At the DFT (r2SCAN) level, the mixed threading dislocation in gallium nitride (GaN) (#186) (b = (1/3)⟨11-23⟩, u = [0001], gliding on (1-100), lowest-energy core of those found, periodic array of dipoles, d_core–core = 17 Å) (remark: not checked against measurements) shows a minimum relative change in atomic Voronoi volume at the dislocation core, relative to bulk of -7.8 % and an upper limit of the per-atom Voronoi volume change with respect to the perfect crystal, core region of 15.9 %.

According to r2SCAN-D4//ωB97X-D3(BJ), the gas-phase ion-pair formation e⁻ + CClI → CCl⁺ + I⁻ + e⁻ (remark: not checked against measurements) has a thermodynamic threshold (T = 0 K) of 8.12 eV.

At the PBEsol on HSE06 geometries level, the (B(Si) + Va(Si)) complex in c-Si (charge 0, spin 1/2, about Cs symmetry, nucleus: Si with 3 Si at 2.34 Å, with the most spin) shows a local spin population from Voronoi analysis of 0.377 electrons.

At the rev-vdW-DF2 level, the band of the C-C stretch of CH bonded to two C and Hf (the higher in wavenumber of 2 such; 2 modes per cell) at the reacting site after the step O-Hf(C5H5)(NMe2)2* → O-HfH(C5H5)(NMe2)* + MeN=CH2 (earlier: HfCp(NMe2)3 binds at O-H and loses NMe2 as HNMe2) on α-cristobalite SiO2(101) slab bearing 4.9 single silanols (≡Si-OH) per square nanometer of surface (in-plane cell area of 1.6 nm²) (remark: such values missed their lab check in r2SCAN+rVV10; the product may have lower forms) shows an intensity-weighted band centre (harmonic) of 1363 cm-1.

At the LDA + Landauer transport level, Mn at the Σ17 (410)[001] symmetric tilt grain boundary in fcc Cu (substituted for Cu, areal solute concentration 1.26 atoms/nm²) (remark: the same calculation in r2SCAN missed its lab check on pure metals' clean boundaries; the functionals differ widely on the added resistance; what a magnetic solute adds depends strongly on the functional; may not be converged) shows an added area-specific resistance vs. the undoped boundary of 0.038 fΩ m², an areal resistance of 0.163 fΩ m², an average electron reflection coefficient of 15.6 % and a Landauer conductance per unit area of 0.9606 ×10¹⁵ S/m².

At the DD-PBE0 on HSE06 geometries level, the (La(Hf) + H(i)) complex in baddeleyite-type HfO2 (charge +1, spin 1/2, about C1 symmetry, nucleus: Hf with 7 O at 2.02 to 2.47 Å, 2.05 Å from the atom with the most spin) shows a local spin population from Voronoi analysis of -0.013 electrons.

At the HSE06 on r2SCAN geometries level, an O vacancy (charge +1; the missing O was bonded to 2 In and 1 Ga; nearest metals In at 2.1 Å, Ga at 2.5 Å, In at 2.6 Å, Zn at 3.1 Å and In at 4.0 Å) in amorphous In-Ga-Zn oxide (In:Ga:Zn = 1:1:2) (remark: not checked against measurements; a learned potential made the glass; this form is never the stable one in HSE06) shows a standard deviation σ of the entire In, Ga and H hyperfine pattern in ESR of 536.6 mT, an rms EPR linewidth ΔB_rms (whole pattern, In, Ga and H hyperfine structure, top-contributing nucleus left out) of 20.2 mT and a participation ratio P of the spin distribution (~160-atom cell, whole cell = 1) of 0.031.

According to r2SCAN on r2SCAN+rVV10 geometries, a surface Ru atom (bonded to H, 6 Al and 4 Ru, and to C of the adsorbate; 0.1 Å above the adsorbate-free surface's top heavy atom) beside reacted SiMe3F (split into C2H6FSi (on Ru) and CH3 (on Ru)) on bare RuAl (110) substrate (coverage 1.00 × 10¹⁴ cm⁻²) (remark: other products may be lower) has a Ru Bader charge (ground state) of -1.64 e and a Bader charge on Ru in the core-hole state, including the charge of the hole of -1.50 e.

At the r2SCAN-D4//PBE0-D3(BJ) level, the gas-phase reaction AlMe2(Me-amd) → AlMe2 + Me-amd (Me-amd: N,N'-dimethylacetamidinato) (remark: not checked against measurements) shows a DH_298 (bond dissociation enthalpy) of 473.3 kJ mol⁻¹.

According to ωB97M-V/SMD//B3LYP-D4 with no outer waters, [In(HPO4)(H2O)5]⁺ dissolved in water (octahedral, singlet, ligand bound by 1 phosphoryl O, protonated at phosphoryl O; ligand, in any protonation state: phosphate) has an IAO charge on In of 1.68 e, a partial charge of the coordinated HPO4 group in the intrinsic atomic orbital basis of -1.44 e, a mean q_IAO per H₂O ligand of 0.15 e and a highest IAO charge on any H atom of 0.447 e.

At the hybrid DFT (HSE06) level, the F_O substitution in the W(110)/amorphous Al2O3/W(110) sandwich containing 6.2 extra O per nm² (N = 8.8×10¹³ cm⁻², a-Al2O3 site coordinated to 3 Al, 8.6 Å from the electrode's outermost plane at interface 1) (remark: one site in one model; a lone defect's would differ; not checked against measurements) shows a defect formation energy, E_F set by the metal electrode, μ from the total energies of the F2 and O2 molecules of 0.86 eV.

At the optB88-vdW//r2SCAN+rVV10 level, tetrakis(dimethylamido)hafnium adsorbed on a full inhibitor layer of acetylacetone (enol) (bound by Hacac → C5H7O2* + ½ H2; 3.3 per nm²) on bare (110) face of molybdenum (A = 1.54 nm² per cell) (remark: not checked against measurements) shows a molecular ΔE_ads (negative for binding) of -0.93 eV.

At the harmonic transition-state theory on optB88-vdW//rev-vdW-DF2 level, the reaction Rh(MeCp)* + O* → Rh(cyclo[C(CH2)CHCHCHCH])* + OH* on Rh(111) (remark: the same calculation in rev-vdW-DF2 missed its lab check on barriers; the barrier may be too low, as DFT didn't follow the whole path) shows a log10 of the forward rate constant in s⁻¹ at 200 °C, per site at unit coverages of 1.9, a log10 of the forward rate constant in s⁻¹ at 300 °C, per site at unit coverages of 3.7, a log10 of the forward rate constant in s⁻¹ at 400 °C, per site at unit coverages of 5.0 and a log10 of the reverse reaction rate per site in s⁻¹ at unit coverages and 300 °C of 5.9.

At the DFT (r2SCAN) level, an O atom (bonded to 3 Ga; 3.17 Å from the defect) at an O vacancy holding one H (charge -1; as H on metal; the missing O was bonded to 2 Ga and 2 Zn; nearest metals Ga at 1.4 Å, Ga at 1.7 Å, Ga at 2.1 Å, Ga at 3.0 Å and Ga at 3.6 Å) in amorphous Ga-Zn-O with Ga:Zn = 5:1 (remark: not checked against measurements; a learned potential made the glass; metals trap two of the electrons, and in HSE06 such forms are almost never as stable as charge +1; without the cell's charged background, about 0.2 eV higher per unit of positive charge; with the core hole its sign may differ) shows a ΔE_B(O 1s, initial state) with respect to the pristine-film O average of 0.45 eV and an O 1s binding energy shift without final-state effects, relative to the same atom in the absence of the defect of 0.01 eV.

According to DFT (r2SCAN), the 11 O atoms (those within 4 Å of the defect) at interstitial H (charge -1; as H on metal; nearest metals Zn at 1.6 Å, Zn at 1.7 Å, Ga at 2.3 Å, Zn at 2.8 Å and In at 3.1 Å) in amorphous multicomponent oxide with In, Ga and Zn cations in a mole ratio of 1:3:6 (remark: not checked against measurements; a learned potential made the glass; usually not the lowest form at this charge; without the cell's charged background, about 0.2 eV higher per unit of positive charge) has a mean initial-state ΔE_B(O 1s) relative to the same atoms with no defect of -0.22 eV.

According to rev-vdW-DF2, the reaction Co(CH3CH(CH2)NC(CH3)NCH(CH3)CH3)(iPr-amd)* → Co(iPr-amd)* + CH3CH(CH2)NC(CH3)NCH(CH3)CH3* on Co(0001) (iPr-amd: N,N'-diisopropylacetamidinate) (remark: this method missed its lab check; the barrier may be far too high, as the path may not begin at the reactant's lowest pose; no saddle was found on the path) has a ΔE_max of the proposed path vs. adsorbed reactant of 1.18 eV.

At the r2SCAN+rVV10 level, the etch step *TaCl3 + *Cl → TaCl4(g) (the Ta is an adatom, and takes Cl from the terrace) on Ta(110) with its terrace covered by 4.9 Cl per nm² (surface area of 1.23 nm² per cell) (remark: not checked against measurements; the open-shell product is less sure) shows a ΔE to the separated products of 4.87 eV and a desorption energy of the gaseous product from its lowest adsorbed form found of 4.53 eV.

At the DD-PBE0 level, an O vacancy occupied by a single H atom in amorphous In-Ga-Zn-O (In:Ga:Zn = 4:2:3) (17 sites able to capture electrons sampled, E_F − E_CBM = 0) (remark: a learned potential made the glass; not checked against measurements) shows a proportion of sites with a stable charge of +1 of 100 %.

According to ωB97M-V//ωB97X-D3(BJ), gaseous AlH2(SMe2) (name: (dimethyl sulfide)dihydridoaluminium) (remark: not checked against measurements) has a first adiabatic ionization energy of 5.38 eV.

According to ωB97M-V/SMD//B3LYP-D4 with 12 explicit outer waters, the reaction [Sn(H2O)5]²⁺ + C6H4O2²⁻ ⇌ [Sn(C6H4O2)(H2O)2] + 3 H2O in aqueous solution (ligand, in any protonation state: catecholate) (remark: this method missed its lab check; the method's mean absolute error on like measurements is 1.8 log units) has a common logarithm of the equilibrium binding constant at 25 °C of 19.5 and a standard molar Gibbs energy of reaction at 25 °C of -111.1 kJ mol⁻¹.

At the LAK level, hexagonal close-packed Pb (remark: not checked against measurements; the lattice has imaginary phonons at 295 K in one or more functionals) shows an areal ballistic conductance for transport normal to the (0001) plane of 0.890 ×10¹⁵ S/m², an areal ballistic conductance for transport normal to the (10-10) plane of 0.823 ×10¹⁵ S/m², an areal ballistic conductance for transport normal to the (11-20) plane of 0.797 ×10¹⁵ S/m², an areal ballistic conductance for transport normal to the (10-11) plane of 0.874 ×10¹⁵ S/m² and a mean ballistic G/A, averaged over all planes of 0.866 ×10¹⁵ S/m².

According to B2GP-PLYP-D3(BJ)//ωB97X-D3(BJ), the gas-phase ion-pair formation e⁻ + CF2=CH → CF2⁺ + CH⁻ + e⁻ (parent molecule: 2,2-difluorovinyl radical) (remark: not checked against measurements) has a thermodynamic threshold (T = 0 K) of 14.99 eV.

According to DFT-LDA, rutile-type TiO2 with 1 Dy on the Ti sublattice and 1 F on the O sublattice per 8-formula-unit cell (lowest-energy arrangement identified, zero stress, space group Cm (No. 8), axes of the ideal rutile cell with a ≤ b) (remark: not checked against measurements; its symmetry isn't settled) has a unit-cell edge length a of 4.637 Å, a unit-cell edge length b of 4.637 Å, a c lattice parameter of 2.997 Å, a volume per formula unit of 32.20 Å^3 and a maximum deviation from 90° of the angles between lattice vectors of 2.5 deg.

According to DFT (r2SCAN), Nb (#229) (under uniaxial tension along [110], all other stress components relaxed) (remark: the structure may change to another form before the highest stress; past the first instability in r2SCAN) has a true stress in tension at 45% strain of 27.8 GPa.